DFT results

| formula | symmetry | case | functional | remark | mean electron effective mass [electron masses] | experiment |
|---|---|---|---|---|---|---|
| Ge3SnZr2O9 | Cmmm | at 12 GPa | GGA-PBEsol | - | 0.36 | - |
| ordered AlP0.4As0.4Sb0.2 | I-4m2 | - | GGA-PBE | - | 0.38 | - |
| soda ash (Na2CO3) | C2/m | -1% isotropic strain within the (010) plane | GGA-PBE | - | 0.61 | - |
| titania(B) | - | uniaxial strain ∥ [010]: -3%, transverse dimensions constant | GFN1-xTB (tight binding) | doubtful | 2.26 | unstrained TiO2 (anatase, I41/amd): electron mass = 1 m_e (smallest effective mass, slightly oxygen-deficient) |